formula, system, method, remark, result
Zr5Si3(0001)/GaGeTe(0001), -, r²SCAN+rVV10, this method failed a lab check: work of separation, interfacial work of separation 1.62 J m-2
P in place of Si at the interface of Al(001) on Si(001), 1.69×10¹⁴ per cm², r2SCAN, a lone dopant may differ; an idealized interface; this method failed its lab check, n-type Schottky barrier height 0.52 eV; barrier height for hole injection from the contact 0.26 eV
HoRh(110)/Mg2GeO4(110), -, r²SCAN+rVV10, -, shortest interatomic distance across the interface 2.20 Å; interface dipole (ID) -0.66 eV
I-42d CdGeAs2(110) on P-4m2 AlInP2(112) [zincblende (110)], -, r²SCAN+rVV10, -, interfacial work of separation 1.58 J m-2; shortest interatomic distance across the interface 2.37 Å; interfacial dipole step Δ_dip -0.08 eV
Ta(110) bonded to Ta2O5(111) (B-type pentoxide type), -, r²SCAN+rVV10, -, interface distance d_int 1.31 Å
"interface of La0.5Y0.5Al0.5Sc0.5O3 with KNb0.5Ta0.5O3, coherently strained to (001)-oriented SrTiO3", -, a dielectric-dependent hybrid+SOC, -, VBM of La0.5Y0.5Al0.5Sc0.5O3 relative to KNb0.5Ta0.5O3 0.008 eV; theoretical band gap Eg of La0.5Y0.5Al0.5Sc0.5O3 6.673 eV; theoretical band gap Eg of KNb0.5Ta0.5O3 3.378 eV
ZnSe0.3125Te0.6875/In0.75Al0.25As on ZnSe0.3125Te0.6875(110), -, HSE06+SOC, -, VBM of ZnSe0.3125Te0.6875 relative to In0.75Al0.25As -0.165 eV; theoretical band gap Eg of ZnSe0.3125Te0.6875 1.864 eV; theoretical band gap Eg of In0.75Al0.25As 0.870 eV
Ge(110)/GdSi interface, -, r2SCAN, -, interface energy E_int -0.34 J m-2
ZnSe(110)/RhSi interface, -, r2SCAN, -, interface energy E_int 1.61 J m-2
In0.3125Al0.6875As/InP on InP(110), -, HSE06+SOC, -, CBM of InP relative to In0.3125Al0.6875As -0.400 eV; VBM of In0.3125Al0.6875As relative to InP 0.152 eV; theoretical band gap Eg of In0.3125Al0.6875As 1.633 eV; theoretical band gap Eg of InP 1.384 eV
Pt(110) contact on trigonal La2O3(01-11), -, r²SCAN+rVV10 with HSE06 band edges, this method failed a lab check: a barrier's change between two metals on one substrate, electron Schottky barrier 2.82 eV; hole Schottky barrier 2.45 eV
WO3(001)/Sb2Te3(0001), -, r²SCAN+rVV10, -, interfacial work of separation 0.26 J m-2; shortest interatomic distance across the interface 3.02 Å; interface dipole (ID) 1.43 eV
monolayer MoTe2 on Cr(100), -, r²SCAN+rVV10 with HSE06 band edges, "the sheet didn't stay whole; this method failed a lab check: a barrier's change between two contacts, against spectra", electron Schottky barrier 0.68 eV; hole Schottky barrier 0.696 eV
ScSe(100)/GeSe(100), -, r²SCAN+rVV10, -, shortest interatomic distance across the interface 2.80 Å; interface dipole (ID) -0.77 eV
Cmcm Pd3S(111) on F-43m CdS(100), -, r²SCAN+rVV10 with HSE06 band edges, this method failed a lab check: a barrier's change between two metals on one substrate, electron Schottky barrier 0.48 eV; hole Schottky barrier 1.63 eV
SiGe with an a-Y0.6Er0.4O1.5 overlayer, -, r2SCAN, a learned potential made the glass; this method failed its lab check, dielectric layer mass density 6.437 g/cc; ion-clamped dielectric constant of the insulator 3.768
orthorhombic SrZrO3(001)/NiAl(110), -, r²SCAN+rVV10, it rests on a soft mode; an idealized interface; this method failed its lab check, inverse interfacial capacitance density including ionic relaxation 1.2 m²/F; additional equivalent oxide thickness (EOT) including ionic relaxation 0.4 Å
HgI2 on Sb2Te2Se, -, HSE06 with r²SCAN's spin-orbit shift, -, theoretical band gap Eg of Sb2Te2Se 0.762 eV; theoretical band gap Eg of HgI2 2.560 eV
hexagonal MoS2(0001)/rhombohedral Ga2O3(0001) stack, -, r²SCAN+rVV10 with HSE06 band edges, -, VBM of MoS2 relative to Ga2O3 1.49 eV; CBM of MoS2 relative to Ga2O3 -1.70 eV
Hf3Rh5 on In2AsP(001), -, r2SCAN, -, interface energy E_int 0.68 J m-2
P42/mnm MgF2(100) on Cmcm TlI(010), -, r²SCAN+rVV10, -, interfacial work of separation 0.25 J m-2; shortest interatomic distance across the interface 2.76 Å; interface dipole (ID) 0.29 eV
AlGaN2(0001)/Ru2B3 interface, -, r2SCAN, -, interface energy E_int 1.97 J m-2
"a-Al2O3/largely disordered Zr3Ir interface, with 2 interfacial O atoms per nm²", -, r²SCAN with HSE06 band edges, a learned potential made the glass; doubtful, hole Schottky barrier 4.943 eV
"Ir2Si on Si(110), with segregated F", -, r2SCAN, -, interface energy E_int -1.24 J m-2